Simulation summary

## AlAu₂Ca (space group P6₃/mmc)
SCAN results
density of states within about 0.4 eV of the Fermi energy: 0.349 states/eV per atom

## WNbS₂Se₂ (space group Cm), Cl_S (site 3 of 4), 1 of 8 replaced
OFR2 results
remark: doubtful: the average over energy may be far from the value at the Fermi level itself, and can even change the other way
density of states within about 0.4 eV of the Fermi energy: 0.381 states/eV per atom

## Zn3GeSb4 (space group I-42m), neutral Sb-on-Zn antisite (site 1 of 2), 32-atom cell
HSE12 results
density of states within about 0.4 eV of the Fermi energy: 0.313 states/eV per atom

## Zn₁₀Cu₂Mg (space group P1̄), Mg_Cu[0], 26-atom supercell
LDA results
density of states within about 0.4 eV of the Fermi energy: 0.307 states/eV per atom

## Nb₄TaZrN₆ (space group P3m1), V_Nb[0] (site 2 of 4), 48-atom supercell
r2SCAN results
density of states within about 0.4 eV of the Fermi energy: 0.280 states/eV per atom

## V6Ge2P (space group P31m), neutral Ge-on-V antisite (13-fold site), 27-atom cell
r2SCAN+D3(BJ) results
density of states within about 0.4 eV of the Fermi energy: 0.775 states/eV per atom

## Ru₂B₃ (space group P6₃/mmc), Br_B (6-fold site), 1 of 24 replaced
r2SCAN+SOC results
density of states within about 0.4 eV of the Fermi energy: 0.346 states/eV per atom

## L10 IrV, Nb_V, 1 of 16 replaced
BEEF-vdW results
density of states within about 0.4 eV of the Fermi energy: 1.101 states/eV per atom

## Pt₅Co₃ (space group Cmmm), V_Pt[0] (site 2 of 3), 32-atom supercell
r2SCAN+rVV10 results
density of states within about 0.4 eV of the Fermi energy: 0.819 states/eV per atom
spin polarization around the Fermi energy: -46.57 %
total magnetic moment per cell: 33.1 Bohr magnetons
largest atomic spin magnetic moment: 2.298 Bohr magnetons

## Cr3Si-type V₃Ge, Si_V, 1 of 24 replaced
HISS results
remark: doubtful: the cell isn't fully relaxed
density of states within about 0.4 eV of the Fermi energy: 0.504 states/eV per atom

## Ir₂TiCaGe (space group I4̄m2), V_Ti[0], 25-atom supercell
HISS results
density of states within about 0.4 eV of the Fermi energy: 0.406 states/eV per atom

## Cu₄PtLa (space group P6̄m2), Ag_Pt, 1 of 6 replaced
r2SCAN results
density of states within about 0.4 eV of the Fermi energy: 0.472 states/eV per atom

## Zn₂Ni₂Ca₃Sb₄ (space group P3̄m1)
optPBE-vdW results
density of states within about 0.4 eV of the Fermi energy: 0.552 states/eV per atom

## CmO2 (space group Fm-3m)
TM results
remark: doubtful
density of states within about 0.4 eV of the Fermi energy: 0.603 states/eV per atom
spin polarization around the Fermi energy: 100 %

## Cr₃V (space group Cmcm)
PBEsol results
density of states within about 0.4 eV of the Fermi energy: 0.619 states/eV per atom

## Ru₃Sc₃BP₂ (space group P6̄2m), Cu_Ru, 11.1% Cu doping
OFR2 results
density of states within about 0.4 eV of the Fermi energy: 0.355 states/eV per atom